{"formula": "NCl3", "sg": "Cmc2_1, orthorhombic", "xc": "HSE06+D3", "calculated band gap [eV]": 3.23}
{"formula": "KLiPtTe2", "sg": "P21/m", "xc": "r²SCAN+rVV10", "net moment [μB/atom]": 0.00}